DFT results

tetragonal Ba6As3O2 (I4/mmm) / r2SCAN+rVV10 / d_NN(Ba–O) 2.49 Å / d_NN(Ba–As) 3.39 Å
orthorhombic MnCoNi4 (Pmmm) / r²SCAN / atomic volume 11.1 Å³ per atom
tetragonal LaSnOSe2 (P4/nmm) / r2SCAN+rVV10 / average Bader volume per La atom 19.4 Å³ / average Bader volume per Sn atom 21.3 Å³ / average Bader volume per O atom 12.8 Å³ / average Bader volume per Se atom 32.3 Å³
rhombohedral Na2SrPbBr6 (R3) / r2SCAN+rVV10 / ΔE_hull 36 meV per atom / energy of cohesion 3.35 eV/atom / mass density 4.17 g cm⁻³ / formation energy E_f calculated with spin–orbit coupling (SOC) -1.696 eV/atom